Simulation summary

hydroxylated (-111) surface of monoclinic HfO2 with 2.3 terminal and 2.3 bridging OH groups per nm², S atom (bonded to 3 F, and to O of the surface) of intact adsorbed SF4, adsorbate coverage of 0.76 per nm² by PBEsol ΔSCF on r2SCAN+rVV10 geometries (remark: not checked against measurements; partly dissociated, with a bond stretched by over 18%; at best metastable, as a reacted form is lower; less sure, as electrons probably drifted into a level that the hole pulls down) → sulfur 2p3/2 core-electron binding energy shift (ΔCEBE) from S bonded to 4 F in gaseous SF4 -2.25 eV